## Gd-doped antipolar orthorhombic Pbca Hf0.25Zr0.75O2 with 12.5% Gd on the cation sites and 3.12% charge-compensating O vacancies on the O sites, stress-free, one quasi-random Zr21Hf7Gd4O62 cell
r²SCAN+rVV10 results
CN_eff(Gd): 6.8
average length of bonds to Gd: 2.319 Å
CN_eff(Zr): 6.6
average length of bonds to Zr: 2.145 Å
CN_eff(Hf): 6.5
average length of bonds to Hf: 2.120 Å